We ran HSE06 on Ga incorporated on the Si sublattice in 4H-SiC (P63mc) (4H polytype, charge 0, spin 1/2, on the hexagonal site of Si, about C1 symmetry, nucleus: C with 4 Si at 1.89 to 1.90 Å, 6.05 Å from the atom with the most spin) and found that its isotropic HFCC for ¹³C is 5.92 MHz, its b(¹³C) (where A∥ = a + 2b) is 7.53 MHz, its atomic spin population (Voronoi partitioning) is 0.066 electrons, its net s-electron spin within the atom's projector augmented-wave sphere is 0.002 electrons and its spin-up minus spin-down p occupation in the atom's PAW sphere is 0.042 electrons.